First-principles data

tetragonal Sr8Sb4OF2 (I4/mmm)
functional: r2SCAN+rVV10
K/μ: 1.54
vl: 4.26 km/s
shear-wave speed cs: 2.51 km/s
average sound velocity: 2.78 km/s
Debye temperature: 271 K
minimum lattice thermal conductivity κ_min: 0.55 W/(m K)

CuAu3Ga (P-1)
functional: r²SCAN
remark: metallic, and in good metals electrons carry most of the heat
K/μ: 7.31
vl: 3.30 km/s
shear-wave speed cs: 1.12 km/s
average sound velocity: 1.28 km/s
Debye temperature: 151 K
minimum lattice thermal conductivity κ_min: 0.49 W/(m K)

ThMoB4 (Cmmm)
functional: r²SCAN
remark: metallic, and in good metals electrons carry most of the heat
K/μ: 1.17
vl: 7.32 km/s
shear-wave speed cs: 4.63 km/s
average sound velocity: 5.09 km/s
Debye temperature: 674 K
minimum lattice thermal conductivity κ_min: 1.8 W/(m K)

tetragonal ZnRu5Nb4 (P4/mmm)
functional: r²SCAN
remark: metallic, and in good metals electrons carry most of the heat
K/μ: 4.20
vl: 5.46 km/s
shear-wave speed cs: 2.32 km/s
average sound velocity: 2.63 km/s
Debye temperature: 315 K
minimum lattice thermal conductivity κ_min: 0.91 W/(m K)

orthorhombic GaV4Ti (Cmmm)
functional: r²SCAN
remark: metallic, and in good metals electrons carry most of the heat
K/μ: 1.86
vl: 5.93 km/s
shear-wave speed cs: 3.32 km/s
average sound velocity: 3.70 km/s
Debye temperature: 451 K
minimum lattice thermal conductivity κ_min: 1.2 W/(m K)

orthorhombic Ga9Fe2La3 (Immm)
functional: r²SCAN
remark: metallic, and in good metals electrons carry most of the heat
K/μ: 1.57
vl: 4.46 km/s
shear-wave speed cs: 2.62 km/s
average sound velocity: 2.90 km/s
Debye temperature: 321 K
minimum lattice thermal conductivity κ_min: 0.74 W/(m K)

orthorhombic ZnRb2Si2O6 (C2221)
functional: r²SCAN
K/μ: 1.69
vl: 5.19 km/s
shear-wave speed cs: 2.98 km/s
average sound velocity: 3.31 km/s
Debye temperature: 399 K
minimum lattice thermal conductivity κ_min: 1.0 W/(m K)

tetragonal BiAlPt2Zr2 (I-42d)
functional: r²SCAN
K/μ: 2.18
vl: 4.56 km/s
shear-wave speed cs: 2.44 km/s
average sound velocity: 2.72 km/s
Debye temperature: 291 K
minimum lattice thermal conductivity κ_min: 0.68 W/(m K)